First-principles data

| compound | case | functional | remark | Δz of Cl from the topmost clean-surface atoms (positive outward) [Å] | deviation of the chlorine atom from the regular lattice position [Å] | distance between Cl and the closest Si atom [Å] | partial charge on Cl from Bader analysis [e] | Δr_max (host atoms) [Å] |
|---|---|---|---|---|---|---|---|---|
| Cl in place of one Ni atom 0.5 Å below the Ni/Si-terminated NiSi(111) surface | axes b < a < c, Cl relaxes off the site | rev-vdW-DF2 | metastable, as the impurity lies lower away from the site | 1.03 | 2.22 | 2.16 | -0.72 | 1.04 |